Simulation summary

Calculations on a single Rh atom adsorbed on Ag(111) with r2SCAN+rVV10 yield a d_min(adatom–Ag) at the lowest-energy adsorption site of 2.63 Å, a height above the topmost atom of the clean surface at the most stable adsorption site of 1.95 Å, a Bader charge at the preferred adsorption site of -0.04 e, an adatom local spin magnetic moment, magnitude, by Hirshfeld analysis at the energetically most favourable site of 1.30 μB and a relative energy of the hcp site with respect to the fcc site of 0.026 eV.